Computed values

## TaN(100) (Fm-3m) covered by Ti2AlC(0001) (P6_3/mmc)
r2SCAN+rVV10 results
work of separation: 3.96 J/m2
d_min (film–substrate): 2.08 Å
contact potential difference Φ(film) − Φ(substrate): 1.72 eV

## ZnSnP2(110) (I-42d)/GaP(110) (F-43m) heterojunction
HSE06 results
remark: not checked against measurements
barrier height for holes going from the film to the substrate: 0.17 eV
barrier height for electrons going from the substrate to the film: -0.32 eV

## Rh(110) (Fm-3m) covered by YF3(111) (Pnma)
r2SCAN+rVV10 results
remark: an idealized interface; this method failed its lab check
relaxed-ion inverse interface capacitance: 0.9 m²/F
added EOT (electronic + ionic response): 0.3 Å

## monolayer SnS/Ru(11-20)
r2SCAN+rVV10 results
remark: the sheet didn't stay whole
work of separation without relaxation: 4.138 J/m2
equilibrium interlayer distance deq: 1.605 Å
work function Φ of the contact: 4.438 eV
sheet-induced vacuum level shift: -0.301 eV